Computed values

According to ωB97X-D3(BJ), the transition state of the gas-phase protolysis Rh(acac)(cod) + HI → Rh(cod)I + Hacac (singlet path; Hacac: acetylacetone (enol), acac: acetylacetonate, cod: 1,5-cyclooctadiene) has a d(Rh–O) of the breaking bond of 2.09 angstrom, a MBO of the breaking Rh–O bond of 0.54, a d(H–I) of the breaking bond of 1.98 angstrom, a MBO of the breaking H–I bond of 0.51, a length of the forming Rh–I bond of 3.63 angstrom and a Rh–I Mayer bond order (forming bond) of 0.14.
At the ωB97X-D3(BJ) level, the transition state of the gas-phase silylation Rh(acac)3 + SiH4 → Rh(SiH3)(acac)2 + Hacac (singlet path; Hacac: acetylacetone (enol), acac: acetylacetonate) shows a d(Rh–O) of the breaking bond of 2.01 angstrom, a MBO of the breaking Rh–O bond of 0.63, a d(H–Si) of the breaking bond of 1.79 angstrom, a MBO of the breaking H–Si bond of 0.21, a length of the forming Rh–Si bond of 2.43 angstrom and a Rh–Si Mayer bond order (forming bond) of 0.79.
According to ωB97X-D3(BJ), gaseous Rh(dmae) (name: (2-dimethylaminoethoxo)rhodium) (remark: a ground state's spin is unsure) has a rhodium–oxygen distance of 1.953 angstrom, a rhodium–nitrogen distance of 2.125 angstrom and an angle between the Rh–N and Rh–O bonds of 86 deg.
According to ωB97X-D3(BJ), the gas-phase protolysis Rh(C2H4)2Cp + CH3OH → Rh(C2H4)2(CH3O) + CpH has a distance between the newly bonded Rh and O atoms in the first product of 1.95 angstrom, a Mayer bond order of the new Rh-O bond in the first product of 0.64, a net atomic charge of Rh in the first product by Hirshfeld partitioning of 0.36 e, an interatomic distance R(H-C) of the newly created bond in the second product of 1.11 angstrom and a Mayer bond order of the new H-C bond in the second product of 0.92.
According to ωB97X-D3(BJ), the transition state of the gas-phase silylation Rh(C2H4)2(acac) + Si2H6 → Rh(C2H4)2(SiH3) + SiH3OC(CH3)(CHC(CH3)(O)) (singlet path, step 2 of 2; acac: acetylacetonate) has a Rh–O distance (bond broken in the reaction) of 2.21 angstrom, a Mayer bond order (MBO) of the Rh–O bond cleaved during the reaction of 0.40, a breaking Si–Si bond length of 3.03 angstrom, a MBO(Si–Si), bond broken by the reaction of 0.10, a r(Rh–Si) for the bond made in the reaction of 2.27 angstrom and a bond order (Mayer) of the Rh–Si bond formed on going from reactants to products of 0.96.
According to ωB97X-D3(BJ), gaseous RhOCl⁺ (doublet, cation of: chlorooxorhodium) (remark: a ground state's spin is unsure) has a rhodium–oxygen distance of 1.616 angstrom, a rhodium–chlorine distance of 2.136 angstrom and an angle between the Rh–Cl and Rh–O bonds of 132 deg.